Simulation summary

| Crystal | Symmetry | Case | Method | Remark | Result |
|---|---|---|---|---|---|
| 4H-SiC | P6$_{3}$mc | P–N defect pair (P$_\text{Si}$–N$_\text{i}$), ground-state configuration in each charge state | DFT-HSE06 | its two charges lie on unlike sites or axes; not checked against measurements | transition level above valence band (+1/0) 1.46 eV; pressure coefficient of the transition level's height above the valence band (+1/0) -4 meV/GPa; pressure coefficient of the transition level's depth below the conduction band (+1/0) 6 meV/GPa |
| surface reaction O$_{2}$(ad) → 2 O(ad) on Ru(0001) with coadsorbed CH$_{3}$ (5.9 nm⁻²) | - | A = 1.02 nm² | rev-vdW-DF2 | this method missed its lab check on clean surfaces' barriers; an adsorbed state may be short-lived | activation barrier from the adsorbed reactant 0.05 eV |
| wurtzite AlN | - | Be–Ti defect pair (Be$_\text{Al}$–Ti$_\text{Al}$), charge -1, spin 1/2, about Cs symmetry, nucleus: Ti with 5 N at 1.91 to 2.74 Å, part of the defect and with the most spin | DFT-HSE06 | transition-metal guests' couplings missed their lab check; the orbital term is left out, and may be large | axial ⁴⁷Ti hyperfine coupling b (A∥ = a + 2b) 16.0 MHz |
| H$_{2}$ adsorbed on Si-terminated MnP-type RhSi(011) (axes b < a < c) precovered with 15.2 H per nm² | - | A = 1.58 nm² | rev-vdW-DF2 | - | H-H bond length within the adsorbate 0.75 Å |